DFT results

Q: What does HSE give for wurtzite Al0.67Sc0.33N with 4.17% B on the cation sublattice (zero external stress, random alloy modelled by one Al30Sc16B2N48 SQS) (remark: the same calculation in r2SCAN+rVV10 missed its lab check)?
A: The electromechanical coupling coefficient k_t² is 23.3 %.

Task: estimate the DFT-LDA result for wurtzite AlN co-doped with B (8.33% of cation sites) and Y (8.33% of cation sites) (zero external stress, random alloy modelled by one Al40B4Y4N48 SQS) (remark: the same calculation in r2SCAN+rVV10 missed its lab check).
Answer: electromechanical coupling coefficient k_t² 9.2 %

Q: What does r²SCAN give for wurtzite GaN with 33.3% La on the cation sublattice (zero external stress, random alloy modelled by one Ga32La16N48 SQS) (remark: not checked against measurements)?
A: The electromechanical coupling coefficient k_t² is 2.4 %.

Q: What does r²SCAN give for wurtzite GaN co-doped with Mg (8.33% of cation sites) and Zr (8.33% of cation sites) (film orientation (0001), +2% biaxial strain, Ga40Mg4Zr4N48 simulation cell, one quasi-random structure) (remark: not checked against measurements)?
A: The electromechanical coupling coefficient k_t² is 6.6 %.

Q: What does r²SCAN give for wurtzite AlN with Ga on 33.3% of the cation sites (stress-free, one quasi-random Al32Ga16N48 cell) (remark: the same calculation in r2SCAN+rVV10 missed its lab check)?
A: The electromechanical coupling coefficient k_t² is 3.8 %.

Task: estimate the r²SCAN result for wurtzite AlN with 8.33% Sc on the cation sublattice (film orientation (0001), -2% biaxial strain, Al44Sc4N48 simulation cell, one quasi-random structure) (remark: the same calculation in r2SCAN+rVV10 missed its lab check).
Answer: electromechanical coupling coefficient k_t² 4.7 %

Task: estimate the HSE result for wurtzite-type Al0.67Sc0.33N containing Si at 18.8% of cation sites and charge-balancing cation vacancies at 6.25% of cation sites (zero external stress, random alloy modelled by one Al20Sc16Si9N48 SQS) (remark: the same calculation in r2SCAN+rVV10 missed its lab check).
Answer: electromechanical coupling coefficient k_t² 21.4 %

Q: What does GGA-PBEsol give for wurtzite GaN with 41.7% Sc on the cation sublattice, the Sc atoms occupying only every other basal plane (no applied stress or strain, modeled with a Ga28Sc20N48 cell) (remark: not checked against measurements)?
A: The electromechanical coupling coefficient k_t² is 7.2 %.

Q: What does r²SCAN give for wurtzite GaN co-doped with Ca (12.5% of cation sites) and Si (12.5% of cation sites) (zero external stress, random alloy modelled by one Ga36Ca6Si6N48 SQS) (remark: not checked against measurements)?
A: The electromechanical coupling coefficient k_t² is 2.0 %.

Task: estimate the DFT-LDA result for wurtzite Al0.67Sc0.33N with Be on 8.33% of the cation sites and O on 8.33% of the anion sites (stress-free, one quasi-random Al28Sc16Be4N44O4 cell) (remark: the same calculation in r2SCAN+rVV10 missed its lab check; functionals disagree widely).
Answer: electromechanical coupling coefficient k_t² 43.4 %

Q: What does HSE give for wurtzite GaN co-doped with Ca (16.7% of cation sites) and Hf (16.7% of cation sites) (zero external stress, random alloy modelled by one Ga32Ca8Hf8N48 SQS) (remark: not checked against measurements)?
A: The electromechanical coupling coefficient k_t² is 5.8 %.

Q: What does r²SCAN+rVV10 give for wurtzite GaN with 33.3% In on the cation sublattice (film orientation (0001), +2% biaxial strain, Ga32In16N48 simulation cell, one quasi-random structure) (remark: not checked against measurements)?
A: The electromechanical coupling coefficient k_t² is 4.9 %.